Calculated properties

| Crystal | System | Functional | Remark | Energy of mixing from PbO and PbS as such sheets [meV/atom] |
|---|---|---|---|---|
| Pb4SO3 | sheet | SCAN | doubtful: it includes the strain energy of another functional's geometry | 145.0 |
| Pb$_2$SO | 2D form | PBEsol | doubtful: the cell and its end members may not have kept one structure | 281.2 |